Calculated properties

the gas-phase reaction AsCl2(NHtBu) → AsCl2 + NHtBu; ωB97M(2)//PBE0-D3(BJ) (remark: not checked against measurements); bond dissociation enthalpy at 298 K 284.1 kJ/mol
gas-phase reaction BCl2(OMe) → BCl2 + OMe; CCSD(T)//PBE0-D3(BJ) (remark: not checked against measurements); bond dissociation enthalpy at 298 K 568.2 kJ/mol
gas-phase reaction ZrPh(NMe2)3 → Zr(NMe2)3 + Ph; PBE0-D3(BJ) (remark: not checked against measurements); bond dissociation enthalpy at 298 K 343.0 kJ/mol; reaction entropy at 298 K and 1 bar 172 J/(mol K)
gas-phase reaction WMe5 → WMe4 + Me; PBE0-D3(BJ); bond dissociation enthalpy at 298 K 165.0 kJ/mol; reaction entropy at 298 K and 1 bar 150 J/(mol K)
gas-phase reaction Ir(thd)(CO)2 → Ir(thd)(CO) + CO, thd: 2,2,6,6-tetramethyl-3,5-heptanedionato; r2SCAN-D4//PBE0-D3(BJ) (remark: not checked against measurements); bond dissociation enthalpy at 298 K 311.2 kJ/mol
gas-phase reaction RuF3 → RuF2 + F; PBE0-D3(BJ) (remark: not checked against measurements; spin-orbit coupling is treated only roughly); bond dissociation enthalpy at 298 K 310.9 kJ/mol; reaction entropy at 298 K and 1 bar 107 J/(mol K)
the gas-phase reaction InBr3(NHMe2) → InBr3 + HNMe2; ωB97M-V//PBE0-D3(BJ) (remark: this method missed its lab check); bond dissociation enthalpy at 298 K 137.7 kJ/mol; Gibbs energy change on reaction at 298 K and 1 bar 89 kJ/mol; Gibbs energy change on reaction at 500 K and 1 bar 54 kJ/mol; Gibbs energy change on reaction at 700 K and 1 bar 20 kJ/mol
the gas-phase reaction ZrCl4(NMe3) → ZrCl4 + NMe3; ωB97M(2)//PBE0-D3(BJ) (remark: not checked against measurements); bond dissociation enthalpy at 298 K 104.0 kJ/mol